At the r2SCAN meta-GGA level, NbP4O12 in C2/c shows a ΔEf of -2.3 eV atom⁻¹.
According to r2SCAN meta-GGA, tetragonal SnGa6 in #125 has a ΔEf of 0.1 eV atom⁻¹.
According to r2SCAN meta-GGA, hexagonal Sn2Ti3Zr3Si in #189 has a ΔEf of -0.7 eV atom⁻¹.
At the r²SCAN+rVV10 level, orthorhombic SnLa3O in #65 shows a ΔEf of -1.7 eV atom⁻¹.
According to r2SCAN meta-GGA, monoclinic Ti8C2N in #12 has a ΔEf of -0.7 eV atom⁻¹.
According to r2SCAN meta-GGA, Y7IrS5 in Cmc21 has a ΔEf of -1.9 eV atom⁻¹.
At the r2SCAN meta-GGA level, monoclinic Pb2CrO7Te in #14 shows a ΔEf of -1.5 eV atom⁻¹.
At the r2SCAN meta-GGA level, orthorhombic Zr2Sc in #63 shows a ΔEf of 0.0 eV atom⁻¹.